Simulation summary

DFT-HSE06 predicts that ilmenite NaBiO3 (R-3) has a theoretical minimum direct band gap of 2.73 eV.
r2SCAN+rVV10 gives BiPd₂ZrS₆ (No. 6) a theoretical minimum direct band gap of 0.72 eV.
DFT-HSE06 gives LiCuMn₃Se₄ (No. 215) a theoretical minimum direct band gap of 2.79 eV.
DFT-HSE06 predicts that silver aluminium telluride (No. 122) has a theoretical minimum direct band gap of 2.07 eV and a theoretical band gap with SOC of 1.86 eV. Experiment gives it a band gap of 2.27 eV and a band gap of 2.2 eV (chalcopyrite).